With r2SCAN, we obtain for Zr substituting for Ta (ZrTa) in L12 TaIr3 (Pm-3m, no. 221) (1-in-8 replacement) a D(E) averaged from about 0.4 eV below to about 0.4 eV above EF of 0.388 states/eV per atom.

Calculations on a sheet of Nb2TiSe6 with HSE12+SOC yield a D(E) averaged from about 0.4 eV below to about 0.4 eV above EF of 0.403 states/eV per atom.